{"compound": "hydroxylated m-ZrO2(-111) with 4.5 × 10¹⁴ bridging OH/cm²", "system": "reaction [C4H12NSi]* + Ru(EtCp)2 → EtCp* + [C4H12NSi]Ru(EtCp)* (Ru(EtCp)2 = bis(ethylcyclopentadienyl)ruthenium) at a full inhibitor layer of bis(dimethylamino)dimethylsilane (bound by SiMe2(NMe2)2 + H* → SiC4H12N* + C2H7N; 2.3 per nm²), 1.33 nm² supercell, gas pressure 10 Pa", "method": "transition-state theory on rev-vdW-DF2//r²SCAN+rVV10", "remark": "not checked against measurements; from a constrained structure, not a true saddle; the final products' energy is unknown; the reference layer relaxed to a lower form; with estimated vibrations", "base-10 logarithm of the per-site net rate in s⁻¹ at 150 °C, assuming no competing reactions": -64.7, "base-10 logarithm of the per-site net rate in s⁻¹ at 250 °C, assuming no competing reactions": -52.7, "base-10 logarithm of the per-site net rate in s⁻¹ at 350 °C, assuming no competing reactions": -44.6}
{"compound": "bare rutile TiO2(110)", "system": "surface Ti atom (bonded to 5 O, and to N of the adsorbate; 1.1 Å below the adsorbate-free surface's top heavy atom) beside the adsorbed product of the step Hf(NMe2)4 → Hf(NMe2)3* + NMe2*, coverage 0.87 per nm²", "method": "r²SCAN ΔSCF on r²SCAN+rVV10 geometries", "remark": "its lab check passed, but had no case like this; the product may have lower forms; less sure for a transition metal in a compound", "initial-state part of BE(Ti 2p3/2) − BE(substrate Ti 2p3/2) [eV]": 0.16}
{"compound": "4-atom Ni cluster on α-cristobalite SiO2(101) with 4.9 F per 100 Å²", "system": "adsorbed without reacting with the surface", "method": "rev-vdW-DF2", "remark": "the same calculation in r2SCAN+rVV10 missed its lab check", "energy of the heaped or upright form less the flat-lying form [eV]": -0.85}
{"compound": "antipolar orthorhombic (Pbca) ZrO2 doped with 3.12 cat.% Ge", "system": "no applied stress, one SQS realization with cell contents Zr31GeO64", "method": "LDA", "remark": "not checked against measurements", "energy referenced to the polar Pca21 structure [meV per formula unit]": -2.5}
{"compound": "Ce-doped tetragonal Hf0.25Zr0.75O2 (P42/nmc) with 6.25% of the cation sites substituted", "system": "no applied stress, one SQS realization with cell contents Zr23Hf7Ce2O64", "method": "PBEsol", "remark": "the same calculation in r2SCAN+rVV10 missed its lab check", "one third of the trace of the static dielectric tensor at fixed strain": 54.4, "smallest principal static relative permittivity, strain-clamped": 21.0, "ε_2^S (static, ε_1^S ≤ ε_2^S ≤ ε_3^S, principal values)": 68.9, "maximum principal static dielectric constant, strain-clamped": 73.2}
{"compound": "bond scission of adsorbed NH2 that gives NH* and H* on ruthenium (10-11)", "method": "harmonic transition-state theory on optB88-vdW//rev-vdW-DF2", "remark": "the same calculation in rev-vdW-DF2 missed its lab check on barriers", "log10 k_fwd (s⁻¹) at 200 °C": 6.3, "log10 k_fwd (s⁻¹) at 300 °C": 7.5, "log10 k_fwd (s⁻¹) at 400 °C": 8.4, "log10 of the reverse rate constant in s⁻¹ at 300 °C, per site at unit coverages": 1.6}
{"compound": "ionizing electron–molecule collision e + Y(OH) → OH + Y⁺ + 2e in the gas phase", "method": "B2GP-PLYP-D3(BJ)//ωB97X-D3(BJ)", "remark": "not checked against measurements; a ground state's spin is unsure", "E_th (thermochemical, 0 K) [eV]": 11.80}
{"compound": "the reaction cyclo[CCCHCHCHCH]* → CHCHCHCHCC* on Mo/N-terminated β-Mo2N(001)", "method": "optB88-vdW//rev-vdW-DF2", "remark": "the same calculation in rev-vdW-DF2 missed its lab check", "forward activation barrier from the adsorbed reactant [eV]": 1.42}
{"compound": "Al(Me-amd)(CH3)2* → Al(Me-amd)(CH3)* + CH3* on the Al/Ir-terminated IrAl(110) surface", "system": "Me-amd: N,N'-dimethylacetamidinate", "method": "harmonic transition-state theory on rev-vdW-DF2", "remark": "this method missed its lab check on barriers; the barrier may be too low, as DFT didn't follow the whole path", "log10 k_fwd (s⁻¹) at 200 °C": 8.7, "log10 k_fwd (s⁻¹) at 300 °C": 9.4, "log10 k_fwd (s⁻¹) at 400 °C": 9.9, "log10 of the reverse rate constant in s⁻¹ at 300 °C, per site at unit coverages": 3.4, "log₁₀ of the surface reaction probability per collision from the gas phase at 300 °C": 0.0}
{"compound": "2H-moly disulfide", "space_group": "#194", "system": "P substitutional on Mo", "method": "HSE06", "remark": "a less sure level; this method missed its lab check", "acceptor ionization energy (0/-1) [eV]": 0.30, "E_CBM - E(0/-1) [eV]": 1.15}
{"compound": "clean Cu(111) surface", "system": "reaction HfCp(NMe2)3 → C11H22HfN3* + H* (by C-H scission; HfCp(NMe2)3 = (cyclopentadienyl)tris(dimethylamido)hafnium) at a full inhibitor layer of 3-hexyne (bound by hexyne → C6H9* + ½ H2; 2.7 per nm²), less one molecule per cell,, in-plane cell area 1.48 nm²", "method": "r²SCAN+rVV10", "remark": "not checked against measurements; the inhibitors move aside, over an unknown barrier", "energy change of reaction from isolated reactants to adsorbed products [eV]": -0.35}
{"compound": "amorphous La2Si2O7 network", "system": "reaction La-O + HF → La-F + H-O of one molecule with one La-O bond, at one 2.51 Å bond picked as typical, with the attacked La bonded to 7 O, and the leaving O to 1 Si and 2 La at angles of 97° and 136° to the bond, in the product", "method": "r²SCAN+rVV10", "remark": "a learned potential made the glass; other bonds change too; the molecule falls apart with no barrier", "La–O distance (attacked atom to leaving atom) [Å]": 3.85, "interatomic distance from the attacked La center to the F of the reacting molecule [Å]": 2.29, "interatomic distance between the reacting molecule's F and the migrating H [Å]": 1.42, "distance d(O–H) between the leaving and transferred atoms [Å]": 1.00}